| Formula | Symmetry | System | Method | Remark | Result |
|---|---|---|---|---|---|
| Ca4MgSi2N6 | Fddd | Li on Mg's site | r2SCAN with HSE06 band edges | further charges may be stable | unpaired electrons (charge 0) 1; unpaired electrons (charge -1) 0.00 |
| (001)-oriented Sn2ZnO5 surface | No. 63 | outermost layer O, subsurface SnO, from the bulk band edges | DFT (r2SCAN) | - | electron affinity 5.09 eV |
| bixbyite dysprosium oxide | - | Mo_i defect | r2SCAN with HSE06 band edges | further charges may be stable | emission width at 300 K (hole capture at charge +2) 0.59 eV |
| (20-1)-oriented Al2Cu2TeS3 surface | No. 5 | outermost layer Cu, subsurface S, from the bulk band edges | DFT (r2SCAN) | - | ionization potential 5.30 eV |
| (100)-oriented Ga2CuS4 surface | No. 111 | outermost layer half a layer of Ga, subsurface 2 S | DFT (r2SCAN) | - | outer atoms move out from slab middle (Ga) -2.05 Å |
| MnGa2Se4 | I-4 | (001) surface, ending in half a plane of Ga over 2 Se, from the bulk band edges | DFT (r2SCAN) | - | ionization potential 5.84 eV |
| (10-10)-oriented hexagonal nickel nitride surface | - | outermost layer Ni2N, subsurface 2 Ni | DFT (r2SCAN) | - | tensile surface stress averaged over directions 1.6 N/m |
| copper aluminum ditelluride (CuAlTe2) | No. 122 | Vac_Te defect, Δμ at the growth limit of lowest defect ΔHf | r2SCAN+rVV10 with HSE06 band edges | further charges may be stable | formation energy with Fermi level at valence band top (charge +2) 2.51 eV; formation energy with Fermi level at valence band top (charge +1) 3.15 eV; formation energy with Fermi level at valence band top (charge 0) 2.67 eV; formation energy with Fermi level at valence band top (charge -1) 3.73 eV; formation energy with Fermi level at valence band top (charge -2) 5.02 eV; formation energy with Fermi level at valence band top (charge -3) 7.45 eV |